DFT results

## diamond cubic Si (space group Fd-3m), Bi on Si's site next to Zn on Si's site, charge 0, spin 1/2, about Cs symmetry, nucleus: Si with 1 Zn at 2.33 Å and 3 Si at 2.33 to 2.35 Å, 4.03 Å from the atom with the most spin, mean of 2 alike
PBEsol on HSE06 geometries results
remark: probably depends on the cell's size; rough, as it's sensitive to the k-mesh; the isotropic part lacks core polarization
Si-29 contact hyperfine constant: -5.86 MHz
axial spin-dipolar term b of the ²⁹Si A-tensor (A∥ = a_iso + 2b): -4.18 MHz

## zinc-blende silicon carbide, V_C–B_C, 3C polytype, charge 0, spin 1/2, about Cs symmetry, nucleus: Si with 3 C at 1.86 to 1.91 Å, 3.19 Å from the atom with the most spin, mean of 2 alike
PBEsol on HSE06 geometries results
remark: not a gapped ground state in this method; the isotropic part lacks core polarization
Si-29 contact hyperfine constant: -54.6 MHz
axial spin-dipolar term b of the ²⁹Si A-tensor (A∥ = a_iso + 2b): -7.39 MHz

## β-silicon nitride (space group P63/m), O_N–Hf_Si, charge 0, spin 1/2, on the N site with 3 Si at a mean 1.73 Å, about Cs symmetry, nucleus: Si with 4 N at 1.66 to 1.76 Å, 3.05 Å from the atom with the most spin, mean of 2 alike
r2SCAN on HSE06 geometries results
remark: this charge is never the stable one; the isotropic part lacks core polarization
Si-29 contact hyperfine constant: -59.5 MHz
axial spin-dipolar term b of the ²⁹Si A-tensor (A∥ = a_iso + 2b): -2.97 MHz